ordered LaAl0.5Ga0.5 (Amm2, #38) by GGA-PBEsol (remark: without LO-TO splitting) -> maximum zone-center phonon frequency (no LO-TO splitting) 286 cm^-1
Ti3Zn2Ga (P4/mmm, #123), +0.75% biaxial strain in the (001) plane by GGA-PBEsol (remark: without LO-TO splitting) -> maximum zone-center phonon frequency (no LO-TO splitting) 262 cm^-1
PbHgSeTe (Cm, #8) by GGA-PBEsol -> average Pb-site bond length (4 nearest neighbors) 3.088 Å
Sn5S2Se2Te (R3m, #160) by PET-MAD-S 1.6 (machine-learned potential) -> elastic stiffness constant C44 23.19 GPa, Poisson's ratio (Hill) 0.265, isotropic aggregate VP 3.003 km/s, transverse wave speed cT in a polycrystalline solid 1.698 km/s, Debye temperature ΘD from the average sound velocity 185.5 K
Mg2NiAu4 (I4/mmm, #139) by HSE -> density of states N(E) averaged over approximately EF ± 0.2 eV 0.245 states/eV per atom
BaBiAsO6 (P312, #149), on the lattice of SrBiAsO6 by r²SCAN -> lowest Γ-point phonon frequency excluding acoustic modes (imaginary reported as negative) 75.79 cm^-1, relative permittivity εr (electronic contribution, averaged over directions) 3.894, direction-averaged n(0) 1.973, optical birefringence (extraordinary minus ordinary) -0.266
Ir2CoGa (P4/mmm, #123) by r²SCAN (remark: not the ground state) -> calculated Eg 0.00 eV
AgAsCO (P21/m, #11) by HSE06+D3 -> calculated Eg 2.49 eV
B4PAs2Sb (Pmm2), +1% biaxial strain in the (100) plane by r²SCAN (remark: without LO-TO splitting) -> maximum zone-center phonon frequency (no LO-TO splitting) 719 cm^-1
Mg3SSe2 (Immm, #71) by HSE -> calculated Eg 2.89 eV
TiPt5 (Cmmm) by GGA-PBEsol -> cell volume per atom 14.9 Å^3/atom
La5Si2O12 (C2/m) by HSEsol -> calculated Eg 0.00 eV